{"compound": "orthorhombic PtPd7Zr", "space_group": "Imm2, no. 44", "system": "cell parameters taken from WPd7Pt", "method": "r²SCAN", "electronic density of states near the Fermi level (within about 0.2 eV) [states/eV per atom]": 0.840}
{"compound": "rhombohedral Co3Ge2S2", "space_group": "R-3m, no. 166", "system": "+2.25% shear deformation between [0001] and [1-100]", "method": "PBEsol", "electronic density of states near the Fermi level (within about 0.2 eV) [states/eV per atom]": 0.633, "spin polarization near the Fermi level [%]": 13.32, "largest local magnetic moment (spin contribution) [μB]": 0.149, "energy difference ΔE with respect to the unstrained lattice [meV per atom]": 1.613, "τ_shear [GPa]": 1.717}
{"compound": "tetragonal Sn2Ru", "space_group": "I4/mcm, no. 140", "system": "-2.4% [100] uniaxial strain", "method": "rSCAN", "electronic density of states near the Fermi level (within about 0.2 eV) [states/eV per atom]": 0.554}
{"compound": "tetragonal AlCdZr2", "space_group": "P4/mmm, no. 123", "method": "SOGGA", "electronic density of states near the Fermi level (within about 0.2 eV) [states/eV per atom]": 0.697, "mean Fermi velocity ⟨v_F⟩ [10⁵ m/s]": 3.768, "G_H [GPa]": 46.41, "VRH-averaged elastic modulus E [GPa]": 121.2, "single-crystal elastic constant C11 [GPa]": 141.4, "single-crystal elastic constant C12 [GPa]": 89.14}
{"compound": "rhombohedral Al2Ga3PSb4", "space_group": "R3m, no. 160", "method": "r²SCAN", "electronic density of states near the Fermi level (within about 0.2 eV) [states/eV per atom]": 0.034}
{"compound": "orthorhombic Ta2HfC", "space_group": "Cmmm, no. 65", "system": "+2% [100] uniaxial strain", "method": "PBEsol", "electronic density of states near the Fermi level (within about 0.2 eV) [states/eV per atom]": 0.500, "mean Fermi velocity ⟨v_F⟩ [10⁵ m/s]": 4.173, "energy difference ΔE with respect to the unstrained lattice [meV per atom]": 6.062, "σ (uniaxial, tension positive) [GPa]": 6.261}
{"compound": "rhombohedral MnBO3", "space_group": "R-3c, no. 167", "method": "r²SCAN", "electronic density of states near the Fermi level (within about 0.2 eV) [states/eV per atom]": 0.231, "spin polarization near the Fermi level [%]": 100, "largest local magnetic moment (spin contribution) [μB]": 3.874}
{"compound": "MgZnSSe", "space_group": "P2/m", "system": "at 9 GPa", "method": "vdW-DF3-opt1", "electronic density of states near the Fermi level (within about 0.2 eV) [states/eV per atom]": 0.178}
{"compound": "tetragonal AlInSe2", "space_group": "P4/mmm, no. 123", "system": "cell parameters taken from InSbSe2", "method": "optPBE-vdW", "electronic density of states near the Fermi level (within about 0.2 eV) [states/eV per atom]": 0.566, "mean Fermi velocity ⟨v_F⟩ [10⁵ m/s]": 6.747}
{"compound": "hexagonal Ga2Pu", "space_group": "P6/mmm, no. 191", "system": "+2.25% (11-20) biaxial strain, out-of-plane dimension fixed", "method": "r²SCAN", "electronic density of states near the Fermi level (within about 0.2 eV) [states/eV per atom]": 1.034, "mean Fermi velocity ⟨v_F⟩ [10⁵ m/s]": 2.290, "spin polarization near the Fermi level [%]": 50.03, "largest local magnetic moment (spin contribution) [μB]": 5.352, "energy difference ΔE with respect to the unstrained lattice [meV per atom]": 9.434, "half-trace of the in-plane stress tensor (compression negative) [GPa]": 3.490}
{"compound": "orthorhombic InPSTe2", "space_group": "Imm2, no. 44", "system": "under 2 GPa", "method": "LDA", "electronic density of states near the Fermi level (within about 0.2 eV) [states/eV per atom]": 0.400}
{"compound": "tetragonal MoTa7", "space_group": "P4/mmm, no. 123", "system": "under biaxial strain of +1% in the (001) plane", "method": "PBEsol", "electronic density of states near the Fermi level (within about 0.2 eV) [states/eV per atom]": 1.231, "half-trace of the in-plane stress tensor (compression negative) [GPa]": 2.591}
{"compound": "monoclinic MoTa2S5Se", "space_group": "Cm, no. 8", "method": "HSE06+D3(BJ)", "electronic density of states near the Fermi level (within about 0.2 eV) [states/eV per atom]": 0.439}
{"compound": "cubic NbNi", "space_group": "Pm-3m, no. 221", "method": "r²SCAN", "electronic density of states near the Fermi level (within about 0.2 eV) [states/eV per atom]": 1.413, "mean Fermi velocity ⟨v_F⟩ [10⁵ m/s]": 3.376}
{"compound": "Pd2CuSn", "space_group": "P4/mmm", "system": "at 2 GPa", "method": "HSE06", "electronic density of states near the Fermi level (within about 0.2 eV) [states/eV per atom]": 0.336, "mean Fermi velocity ⟨v_F⟩ [10⁵ m/s]": 8.291}
{"compound": "tetragonal Pd8W", "space_group": "I4/mmm, no. 139", "system": "cell parameters taken from WRu8", "method": "PBEsol", "electronic density of states near the Fermi level (within about 0.2 eV) [states/eV per atom]": 0.713, "G_H [GPa]": 106.3, "VRH-averaged elastic modulus E [GPa]": 286.3, "single-crystal elastic constant C11 [GPa]": 475.7, "single-crystal elastic constant C12 [GPa]": 184.9, "single-crystal elastic constant C13 [GPa]": 270.2}
{"compound": "Ge2TeSe6", "space_group": "C2/m", "method": "r²SCAN", "electronic density of states near the Fermi level (within about 0.2 eV) [states/eV per atom]": 0.140}
{"compound": "orthorhombic Hg2Cd3S4Se", "space_group": "Imm2, no. 44", "method": "PBEsol", "electronic density of states near the Fermi level (within about 0.2 eV) [states/eV per atom]": 0.318}
{"compound": "monoclinic Ni2PdCoSi4", "space_group": "Pm, no. 6", "system": "under biaxial strain of +1.5% in the (001) plane", "method": "PBEsol", "electronic density of states near the Fermi level (within about 0.2 eV) [states/eV per atom]": 0.268, "energy difference ΔE with respect to the unstrained lattice [meV per atom]": 4.850, "half-trace of the in-plane stress tensor (compression negative) [GPa]": 4.295}
{"compound": "VRhAu", "space_group": "I4mm", "method": "r²SCAN", "electronic density of states near the Fermi level (within about 0.2 eV) [states/eV per atom]": 0.837, "mean Fermi velocity ⟨v_F⟩ [10⁵ m/s]": 2.545}
{"compound": "rhombohedral In2Ru2Mg3", "space_group": "R-3m, no. 166", "method": "BEEF-vdW", "electronic density of states near the Fermi level (within about 0.2 eV) [states/eV per atom]": 0.376}
{"compound": "cubic W2NbTa", "space_group": "Fm-3m, no. 225", "method": "HSE06", "electronic density of states near the Fermi level (within about 0.2 eV) [states/eV per atom]": 0.610, "mean Fermi velocity ⟨v_F⟩ [10⁵ m/s]": 8.052}
{"compound": "orthorhombic Mg3SiO", "space_group": "Imma, no. 74", "method": "PBEsol", "electronic density of states near the Fermi level (within about 0.2 eV) [states/eV per atom]": 0.074}
{"compound": "Ca3ZnO", "space_group": "Pm-3m", "system": "-1% biaxial strain in the (110) plane", "method": "HSE06", "electronic density of states near the Fermi level (within about 0.2 eV) [states/eV per atom]": 0.442, "energy difference ΔE with respect to the unstrained lattice [meV per atom]": 1.226, "half-trace of the in-plane stress tensor (compression negative) [GPa]": -0.964}